First-principles data

| compound | symmetry | case | theory | remark | result |
|---|---|---|---|---|---|
| ordered W<sub>0.4</sub>Mo<sub>0.6</sub>S<sub>1.8</sub>Se<sub>0.2</sub> | - | two-dimensional crystal | rVV10 | doubtful | conduction band minimum below the vacuum level 4.1 eV |
| Ba<sub>6</sub>O<sub>5</sub>F | C2/m, No. 12 | - | r²SCAN+SOC | - | density of electronic states g(E) within roughly 0.4 eV on either side of the Fermi level 0.182 states/eV per atom |
| Ag10AlCd | C2/m | - | DFT (PBEsol) | - | theoretical band gap 0.0 eV |
| Zn<sub>2</sub>WO<sub>4</sub> | C2/c, No. 15 | In atom occupying a Zn lattice site, site fraction 1/8 | optB86b-vdW | doubtful: it includes the strain energy of another functional's geometry | substitution energy 0.5 eV |
| (100)-oriented Cd<sub>2</sub>HgS<sub>2</sub>Te surface | I-4m2, No. 119 | thickness t = 6.5 Å | r²SCAN+D4 | - | ionization potential (IP) 5.4 eV |
| (11-20)-oriented RuNi<sub>2</sub>Cu surface | R3m, No. 160 | thickness t = 7.7 Å | r²SCAN+rVV10 | - | theoretical band gap 0.0 eV |
| SrSn2Se3 | - | (010) film, about 11 Å thick (on the ordered crystal's own axes), with S for the outermost Se | optB88-vdW | - | conduction band minimum below the vacuum level 3.4 eV |
| (11-20)-oriented Sc<sub>4</sub>Ir<sub>2</sub>Si surface | R-3m, No. 166 | thickness t = 11.3 Å | vdW-DF-cx | doubtful: it includes the strain energy of another functional's geometry | surface formation energy 1.7 J/m2 |
| (010)-oriented ordered In<sub>0.25</sub>Al<sub>0.75</sub>As<sub>0.75</sub>Sb<sub>0.25</sub> surface | Cm, No. 8 | thickness t = 10.4 Å | HISS | - | conduction band minimum below the vacuum level 4.2 eV |
| In<sub>5</sub>AlP<sub>6</sub> | C2, No. 5 | neutral P self-interstitial, pure-element reservoirs, 36-atom supercell | r²SCAN+D4 | - | defect formation energy 3.1 eV |
| Pd<sub>4</sub>Pt<sub>2</sub>Ge<sub>3</sub> | Amm2, No. 38 | - | r²SCAN+SOC | - | theoretical band gap 0.0 eV |
| (111)-oriented VCr surface | Fd-3m, No. 227 | thickness t = 13.3 Å | DFT-LDA | - | work function φ 4.1 eV |
| AgBi2S3F | P21/m | (010) surface, 3.9 Å film | r²SCAN+D4 | - | ionization potential (IP) 5.7 eV |
| rhombohedral BiFeO<sub>3</sub> | R3c, No. 161 | Si atom occupying a Fe lattice site, site fraction 1/6 | r²SCAN+rVV10 | - | theoretical maximum gap around the Fermi energy 1.467 eV; theoretical energy of the lowest unoccupied state relative to the highest occupied state 0.000 eV |
| GeSb2SeTe3 | Pm | I substituting for Se (3-fold site), 1 in 4 | rev-vdW-DF2 | - | theoretical maximum gap around the Fermi energy 0.335 eV; theoretical energy of the lowest unoccupied state relative to the highest occupied state 0.000 eV |
| TiP2S6 | R3 | - | DFT-LDA | - | hole effective mass (harmonic mean over directions) 1.225 m0 |